Simulation summary

ZrNb2CN2 (P-3m1, no. 164) | optB86b-vdW | density of states within about 0.4 eV of the Fermi level: 0.393 states/eV per atom
Au6Ag2Ge (Cmmm), (010) surface, 7.0 Å film | DFT (PBEsol) | work function: 5.0 eV
SrAl2(11-20) (P6/mmm, no. 191), 9.3 Å thick layer | DFT (PBEsol) | density of states within about 0.2 eV of the Fermi level: 0.722 states/eV per atom
HfNi4Al3 (P4/mmm, no. 123), Ga-on-Al substitution (GaAl) (site 3 of 3), 1/12 substitution | r2SCAN meta-GGA | density of states within about 0.4 eV of the Fermi level: 0.501 states/eV per atom